Calculated properties

With r2SCAN, we obtain for La3YO6 (Pm) a mean electron effective mass of 1.73 m_e.